r2SCAN+rVV10 predicts that Au ad-cluster of 6 atoms on Ir(111) (unreacted with the surface) (remark: this method missed its lab check; a larger cell may hold a lower, longer shape) has an energy of the heaped or upright form less the flat-lying form of 0.31 eV.